Simulation summary

At the MS2 level, Mg2NiCu (space group Fm-3m) shows a ΔE_f of 0.0 eV atom⁻¹.

According to GGA-PBEsol, ordered ZrCuGe0.5Si0.5Sb (space group P-4m2) has a ΔE_f of -0.5 eV atom⁻¹.

According to PBEsol+SOC, LaScSe2 (space group R-3m) (remark: doubtful: it includes the strain energy of another functional's geometry) has a ΔE_f of -1.8 eV atom⁻¹.

According to HSE, SnGe2SiTe8 (space group P-4) (remark: doubtful: it relaxed to a cell whose proportions differ from the given one's by over 8%) has a ΔE_f of -0.1 eV atom⁻¹.